DFT results

Compound  Space group  Theory  ΔE_mix vs. Imm2 ScNi2Pt2Au and Imm2 ScNi2Pt2Zn [meV per atom]
Sc2Ni4Pt4ZnAu  Pmm2  PET-OMat-S (machine-learned potential)  -7.065